| Formula | System | Method | Remark | Result |
|---|---|---|---|---|
| the gas-phase dissociative ionization e⁻ + SiCl3(dmae) → SiCl2(dmae) + Cl⁺ + 2 e⁻ | dmae: 2-dimethylaminoethoxo | ωB97M-V//ωB97X-D3(BJ) | not checked against measurements | thermodynamic threshold energy at 0 K 17.59 eV |
| bridged organosilica glass (SiCOH) with 25% CH2 and 75% O bridges (simulated as Si32C16O48H32) | reaction Si-C + HF → Si-F + H-C of one molecule with one Si-C bond, one site picked for a low-lying TS, d(Si–C) = 1.85 Å, attacked Si bound to 2 O + 2 C, leaving C to 2 H + 2 Si, ∠Si–C–X = 107°, 108°, 120° | transition-state theory on r2SCAN+rVV10 | not checked against measurements; the glass is a bond-switching model; no tunnelling or back reaction | log10 prefactor (s⁻¹, incl. ZPE term, 25 °C) 13.5; log10 of the rate constant in s⁻¹ from the pre-reaction complex at 400 °C 0.7; base-10 logarithm of the per-bond reaction rate in s⁻¹ under equilibrium with the gas phase (p = 1 bar, T = 400 °C) -2.3; log10 prefactor (s⁻¹, incl. ZPE term, 400 °C) 12.7; log10 of the rate constant in s⁻¹ from the pre-reaction complex at 900 °C 5.5; base-10 logarithm of the per-bond reaction rate in s⁻¹ under equilibrium with the gas phase (p = 1 bar, T = 900 °C) 1.1 |